Simulation summary

[r2SCAN] Ir2 La3 Rh7 [R-3m, No. 166]: ΔHf = -0.52 eV/atom
[r2SCAN] Fr1 O8 P2 Ta1 [C2/m, No. 12]: average QTAIM charge of Fr = 0.94 e, average QTAIM charge of Ta = 3.17 e, average QTAIM charge of P = 3.89 e, average QTAIM charge of O = -1.49 e
[r2SCAN + spin-orbit coupling] Ag2AuGaF6 [C2/m]: spin-splitting energy ΔE (VB) = 0.00 meV, valence-band spin-splitting coefficient α = 0.00 eV Å, CB spin splitting = 0.00 meV, conduction-band spin-splitting coefficient α = 0.00 eV Å
[r2SCAN+rVV10] As2 Ni1 Rb4 [R-3m, No. 166]: magnetic moment = 0.00 μB/atom
[r2SCAN] Ba7 Sr6 [Cm, No. 8]: magnetic moment = 0.00 μB/atom
[r2SCAN] Y2Zn4Al3 [Cmce]: average volume of yttrium atoms by Bader partitioning = 16.6 Å³, average volume of zinc atoms by Bader partitioning = 21.4 Å³, average volume of aluminum atoms by Bader partitioning = 15.5 Å³
[r2SCAN] Ca2LaSbO6 [Pc]: electron effective mass along the b axis = 0.62 m_e, electron effective mass along [100] = 0.65 m_e, electron effective mass perpendicular to the ab plane = 0.68 m_e
[r2SCAN shifted to the HSE06 gap] RbBa2IrO4 [I4/mmm]: computed absorption onset relative to the band gap = 0.37 eV, direct absorption onset at α = 10 μm⁻¹ = 2.87 eV, direct absorption coefficient at 589 nm = 0.0082 per μm, ideal PCE at 0.5 μm absorber thickness (direct transitions only) = 10.1 %
[r2SCAN] Mg1 Rh4 Sn1 Zn2 [P4/mmm, No. 123]: EFG tensor eigenvalue Vzz for Mg = -0.08 ×10²¹ V/m², EFG asymmetry (Mg) = 0.00, Mg quadrupolar coupling constant CQ (absolute value) = 0.393 MHz, highest zero-field quadrupole resonance frequency of the Mg nuclei = 0.118 MHz, EFG tensor eigenvalue Vzz for Rh = 1.63 ×10²¹ V/m², EFG asymmetry (Rh) = 0.68
[r2SCAN] Bi2 K1 Na1 O12 Ti4 [Amm2, No. 38]: me* (DOS) = 3.2 m_e, conduction band effective density of states Nc at room temperature = 1.4e+20 cm⁻³, energy difference between the first and second conduction bands = 0.07 eV, valence-band hole effective mass = 1.6 m_e, m*_DOS,h = 3.9 m_e, effective density of states in the valence band at room temperature = 1.9e+20 cm⁻³
[r2SCAN] Al1 Cu1 Mg2 Pd2 Y3 [Amm2, No. 38]: bulk modulus K = 77 GPa
[r2SCAN+U shifted to the HSE06 gap] Fe2OF3 [Cm]: b-axis refractive index at 589 nm = 1.74, principal refractive index at 589 nm (axis inclined 14° to c) = 1.76, refractive index at 589 nm in a direction 58° from the a axis = 2.12
[r2SCAN+rVV10] Ac1 Rb1 S4 V1 [P2_1/m, No. 11]: volume per atom = 28.2 Å³/atom
[r2SCAN] Mg3RhGa4 [C2/m]: interband ε2 at 3 eV = 15, interband ε2 at 5 eV = 6.1
[r2SCAN] C2 S2 Sc3 Ti1 [P3m1, No. 156]: N_3d(EF) of Sc in states/(eV·Sc atom) = 0.40, N_3d(EF) of Ti in states/(eV·Ti atom) = 0.95, N_2p(EF) of C in states/(eV·C atom) = 0.056, N_3p(EF) of S in states/(eV·S atom) = 0.050
[r2SCAN] Ni3AuO [Pm-3m]: ΔHf = -0.26 eV/atom
[r2SCAN+rVV10 shifted to the HSE06 gap] C12H12Br2N8 [C2/c, No. 15]: direct absorption onset at α = 1 μm⁻¹ = 4.31 eV, computed absorption onset relative to the band gap = 0.14 eV, direct absorption onset at α = 10 μm⁻¹ = 4.53 eV, direct absorption coefficient at 589 nm = 0.00 per μm, ideal PCE at 0.5 μm absorber thickness (direct transitions only) = 0.0 %
[r2SCAN] Fe1 Ga2 Ir4 Mn1 [P4/mmm, No. 123]: elastic constant C11 = 409 GPa, elastic constant C12 = 137 GPa, elastic constant C13 = 198 GPa, elastic constant C33 = 345 GPa, elastic constant C44 = 136 GPa, elastic constant C66 = 75.0 GPa
[r2SCAN] Ba2 Cu1 S5 Ta1 [Cmc2_1, No. 36]: nearest-neighbour bond length d(Cu–S) = 2.27 Å, nearest-neighbour bond length d(Ta–S) = 2.37 Å, nearest-neighbour bond length d(Ba–S) = 3.02 Å
[r2SCAN] Ca3 Cu2 Ni2 P4 [P-3m1, No. 164]: nearest-neighbour bond length d(Ni–P) = 2.17 Å, nearest-neighbour bond length d(Cu–P) = 2.24 Å, nearest-neighbour bond length d(Ca–P) = 2.89 Å
[r2SCAN+U] F6 In1 Ni1 Tl1 [P312, No. 149]: μ_0M_s = 0.15 T
[r2SCAN+U+rVV10] WO3N2H4 [P3221]: splitting of the top two valence bands = 0.07 eV
[r2SCAN] In2 Pd1 Sc6 [P-62m, No. 189]: magnetic moment = 0.37 μB/atom
[r2SCAN shifted to the HSE06 gap] Ge1 Si15 [P1, No. 1]: static index of refraction (electronic only) = 3.35, ion-clamped dielectric constant = 11.2, real refractive index (589 nm) = 3.77, Δn (long-wavelength limit) = 0.001, birefringence (λ = 589 nm) = 0.003, direct absorption onset at α = 1 μm⁻¹ = 2.97 eV
[r2SCAN+rVV10] Ce1 Na2 Se4 Tl1 [P2/m, No. 10]: electronic density of states at the Fermi level N(EF) = 0.72 per eV per atom
[r2SCAN] Ba4AlNbO8 [P21/c]: distance to the convex hull = 0.0 meV per atom, cohesive energy = 6.07 eV/atom, mass density = 5.72 g cm⁻³
[r2SCAN] Al4 Fe5 [I4/mmm, No. 139]: L* (CIELAB colour) = 76, CIELAB a* = 1, color parameter b* = -1, C* value in CIELAB color space = 2
[r2SCAN] V2CoPtH [P4/mmm]: nearest-neighbour bond length d(Co–H) = 1.88 Å, nearest-neighbour bond length d(V–H) = 1.89 Å, nearest-neighbour bond length d(V–Pt) = 2.67 Å
[r2SCAN] Hf2PN [P63/mmc]: EFG tensor eigenvalue Vzz for N = -0.25 ×10²¹ V/m², EFG asymmetry (N) = 0.00, N quadrupolar coupling constant CQ (absolute value) = 0.122 MHz, highest zero-field quadrupole resonance frequency of the N nuclei = 0.092 MHz
[r2SCAN] Ca6 F1 Ga2 N1 [Fm-3m, No. 225]: interband ε2 at 0.5 eV = 3.5, interband ε2 at 0.75 eV = 1.6, interband ε2 at 1 eV = 1.1, interband ε2 at 1.25 eV = 1.2, interband ε2 at 1.5 eV = 2.1, interband ε2 at 2 eV = 6.7
[r2SCAN] La8Ru3Rh2 [C2/m]: average QTAIM charge of La = 1.08 e, average QTAIM charge of Ru = -1.71 e, average QTAIM charge of Rh = -1.73 e
[HSE06] F6 Rb2 W1 [P-3m1, No. 164]: computed smallest direct gap = 2.04 eV